We ran PET-OMAD-S (machine-learned potential) on stannite Cu2HgSnSe4 in I-42m (-1.2% biaxial strain in the (001) plane) and found that its strain energy is 1.048 meV/atom and its average in-plane normal stress (+ tensile, − compressive) is -0.607 GPa. When LaAlS3 in R-3c, #167 (+3% [1-100] uniaxial strain) is calculated with r2SCAN, the strain energy is 4.662 meV/atom and the tension-positive uniaxial stress is 2.473 GPa. When beta-MgMoO4 in C2/m, #12 (+3% [100] uniaxial strain) is calculated with r2SCAN, the strain energy is 3.931 meV/atom and the tension-positive uniaxial stress is 3.321 GPa. We ran EAM (force field) on Ta2WCo9 in R3m (+1.5% biaxial strain in the (10-10) plane, other dimensions held) and found that its strain energy is 7.375 meV/atom and its average in-plane normal stress (+ tensile, − compressive) is 6.203 GPa. We ran r2SCAN on K2NaTa3O9 in P-3m1, #164 (-1.6% equibiaxial strain in (0001)) and found that its strain energy is 7.853 meV/atom and its average in-plane normal stress (+ tensile, − compressive) is -6.072 GPa. We ran vdW-DF3-opt1 on α-WO3 in P4/ncc, #130 (+1.5% [001] uniaxial strain) and found that its strain energy is 1.359 meV/atom and its tension-positive uniaxial stress is 2.528 GPa. When Ti3InN in Pm-3m (-0.8% uniaxial strain along [001]) is calculated with PBEsol, the strain energy is -0.184 meV/atom and the tension-positive uniaxial stress is 0.018 GPa. When Rb2K2AuBr2Cl in P2/m, #10 (+3.6% equibiaxial strain in (001)) is calculated with PET-OMAD-S (machine-learned potential), the strain energy is 5.308 meV/atom and the average in-plane normal stress (+ tensile, − compressive) is 0.638 GPa.